Calculated properties

Cl6 Cs1 Li1 Pb1 (P312, #149) by r2SCAN + spin-orbit coupling → valence-band spin splitting Δ_v 13 meV, valence-band spin-splitting strength α_v 0.06 eV Å, CB spin splitting 0.00 meV
Cs2LiH3 (Cmcm) by r2SCAN + spin-orbit coupling → valence-band spin splitting Δ_v 0.00 meV, valence-band spin-splitting strength α_v 0.00 eV Å, CB spin splitting 0.00 meV, conduction band spin splitting parameter α_c 0.00 eV Å
Cu1 La2 S5 Y1 (Pnma, #62) by r2SCAN + spin-orbit coupling → valence-band spin splitting Δ_v 0.00 meV, valence-band spin-splitting strength α_v 0.00 eV Å, CB spin splitting 0.00 meV, conduction band spin splitting parameter α_c 0.00 eV Å
As2 S1 Se2 (R3̄m, #166) by r2SCAN + spin-orbit coupling → valence-band spin splitting Δ_v 0.00 meV, valence-band spin-splitting strength α_v 0.00 eV Å, CB spin splitting 0.00 meV, conduction band spin splitting parameter α_c 0.00 eV Å
La2 Na1 O6 Ta1 (P2₁/c, #14) by r2SCAN + spin-orbit coupling → valence-band spin splitting Δ_v 0.00 meV, valence-band spin-splitting strength α_v 0.00 eV Å, CB spin splitting 0.00 meV, conduction band spin splitting parameter α_c 0.00 eV Å
V3O6(AsO4) (P-4m2) by r2SCAN + spin-orbit coupling → valence-band spin splitting Δ_v 0.00 meV, CB spin splitting 0.00 meV
C18H14O2 (P-1) by r2SCAN + spin-orbit coupling → valence-band spin splitting Δ_v 0.00 meV, valence-band spin-splitting strength α_v 0.00 eV Å, CB spin splitting 0.00 meV, conduction band spin splitting parameter α_c 0.00 eV Å
scheelite-type lithium yttrium double molybdate (I4̄, #82) by r2SCAN + spin-orbit coupling → valence-band spin splitting Δ_v 0.00 meV, CB spin splitting 0.00 meV
Ag1 Nb1 O6 W1 (P3̄1c, #163) by r2SCAN + spin-orbit coupling → valence-band spin splitting Δ_v 0.00 meV, valence-band spin-splitting strength α_v 0.00 eV Å, CB spin splitting 0.00 meV, conduction band spin splitting parameter α_c 0.00 eV Å
Li₂Al₂Si₃O₁₀·2H₂O (Fdd2, #43) by r2SCAN + spin-orbit coupling → valence-band spin splitting Δ_v 0.00 meV, CB spin splitting 0.00 meV
O6 P2 Rb2 Sr1 (C2/m, #12) by r2SCAN + spin-orbit coupling → valence-band spin splitting Δ_v 0.00 meV, valence-band spin-splitting strength α_v 0.00 eV Å, CB spin splitting 0.00 meV, conduction band spin splitting parameter α_c 0.00 eV Å
C₁₃H₁₄Cl₂SiZr (P1̄, #2) by r2SCAN + spin-orbit coupling → valence-band spin splitting Δ_v 0.00 meV, valence-band spin-splitting strength α_v 0.00 eV Å, CB spin splitting 0.00 meV, conduction band spin splitting parameter α_c 0.00 eV Å
As1 Cd1 Cl6 Rb1 (P312, #149) by r2SCAN + spin-orbit coupling → valence-band spin splitting Δ_v 5 meV, CB spin splitting 170 meV
Ag2MoO4 (Cm) by r2SCAN + spin-orbit coupling → valence-band spin splitting Δ_v 42 meV, CB spin splitting 0.00 meV, conduction band spin splitting parameter α_c 0.05 eV Å
Cl4 K2 Mg1 (I4/mmm, #139) by r2SCAN + spin-orbit coupling → valence-band spin splitting Δ_v 0.00 meV, valence-band spin-splitting strength α_v 0.00 eV Å, CB spin splitting 0.00 meV, conduction band spin splitting parameter α_c 0.00 eV Å
La1 O1 S1 (I4/mmm, #139) by r2SCAN + spin-orbit coupling → valence-band spin splitting Δ_v 0.00 meV, valence-band spin-splitting strength α_v 0.00 eV Å, CB spin splitting 0.00 meV, conduction band spin splitting parameter α_c 0.00 eV Å
Tl2CdBr3Cl (Immm) by r2SCAN + spin-orbit coupling → valence-band spin splitting Δ_v 0.00 meV, valence-band spin-splitting strength α_v 0.00 eV Å, CB spin splitting 0.00 meV, conduction band spin splitting parameter α_c 0.00 eV Å
C₅H₁₂ClNO₂ (P2₁, #4) by r2SCAN + spin-orbit coupling → valence-band spin splitting Δ_v 21 meV, valence-band spin-splitting strength α_v 0.06 eV Å, CB spin splitting 0.00 meV
Li4 O6 Te1 Zn1 (C2, #5) by r2SCAN + spin-orbit coupling → valence-band spin splitting Δ_v 5 meV, CB spin splitting 0.00 meV
O6 Rb3 Sb1 Sr2 (C2/m, #12) by r2SCAN + spin-orbit coupling → valence-band spin splitting Δ_v 0.00 meV, valence-band spin-splitting strength α_v 0.00 eV Å, CB spin splitting 0.00 meV, conduction band spin splitting parameter α_c 0.00 eV Å
Ba8 Hf1 O24 Ti7 (I4mm, #107) by r2SCAN + spin-orbit coupling → valence-band spin splitting Δ_v 0.00 meV, CB spin splitting 0.00 meV
filled beta-cristobalite-type CsTaN2 (Fd-3m) by r2SCAN + spin-orbit coupling → valence-band spin splitting Δ_v 0.00 meV, valence-band spin-splitting strength α_v 0.00 eV Å, CB spin splitting 0.00 meV, conduction band spin splitting parameter α_c 0.00 eV Å
Ag1 O7 Sc1 V2 (C2, #5) by r2SCAN + spin-orbit coupling → valence-band spin splitting Δ_v 0.00 meV, CB spin splitting 11 meV
andalusite-type Al₂GeO₅ by r2SCAN + spin-orbit coupling → valence-band spin splitting Δ_v 0.00 meV, valence-band spin-splitting strength α_v 0.00 eV Å, CB spin splitting 0.00 meV, conduction band spin splitting parameter α_c 0.00 eV Å